Task: estimate the r2SCAN+D3(BJ) result for a cobalt atom occupying a tungsten lattice site (Co(W)) in tungstenite (tungsten disulfide) in P63/mmc (1 out of 8).
Answer: lattice parameter along the a axis 3.178 Å, length of lattice vector c 12.31 Å, mean dopant–neighbour distance over the 6 closest atoms 2.369 Å and change in average atomic volume -0.114 %

Task: estimate the r2SCAN result for monoclinic YScAl2N4 in P2/m.
Answer: lattice parameter along the a axis 5.351 Å, b-axis lattice constant 3.124 Å and length of lattice vector c 5.409 Å

Task: estimate the r2SCAN result for orthorhombic PdNi3B2 in Fmm2.
Answer: lattice parameter along the a axis 4.394 Å, b-axis lattice constant 7.211 Å, length of lattice vector c 7.120 Å, mass per unit volume 8.953 g/cm3, mean nearest-neighbour distance 2.143 Å and mean Pd–neighbor distance (15 nearest neighbors) 2.534 Å

Task: estimate the HSE06 result for a nitrogen atom occupying an oxygen lattice site (N(O)) (5-fold site) in orthorhombic CsIO3 (cesium iodate) in Pmn21 (1 out of 18).
Answer: lattice parameter along the a axis 6.734 Å, b-axis lattice constant 4.714 Å, length of lattice vector c 6.763 Å, average distance from the dopant atom to the nearest neighboring atom 1.902 Å and change in average atomic volume 0.897 %

Task: estimate the r2SCAN result for a zinc atom occupying a cadmium lattice site (Zn(Cd)) (site 2 of 2) in monoclinic AgCd2InS4 in Cm (1 out of 8).
Answer: lattice parameter along the a axis 15.12 Å, b-axis lattice constant 4.104 Å, length of lattice vector c 7.154 Å, mean dopant–neighbour distance over the 4 closest atoms 2.373 Å and change in average atomic volume -1.679 %

Task: estimate the r2SCAN result for tetragonal Ca2AgAl7 in P4mm.
Answer: lattice parameter along the a axis 4.209 Å and length of lattice vector c 11.63 Å

Task: estimate the PBEsol result for a tungsten atom occupying a titanium lattice site (W(Ti)) in monoclinic Sc3Ti2TaN6 in C2/m (1 out of 6).
Answer: lattice parameter along the a axis 5.308 Å, b-axis lattice constant 9.197 Å, length of lattice vector c 5.360 Å, mean dopant–neighbour distance over the 6 closest atoms 2.175 Å and change in average atomic volume 0.131 %

Task: estimate the HSE06 result for a nitrogen atom occupying an oxygen lattice site (N(O)) (site 1 of 2) in orthorhombic Na3Ca2TaO6 in Fddd (1 out of 12).
Answer: lattice parameter along the a axis 6.636 Å, b-axis lattice constant 9.476 Å, length of lattice vector c 19.70 Å, average distance from the dopant atom to the nearest neighboring atom 2.089 Å and change in average atomic volume 1.057 %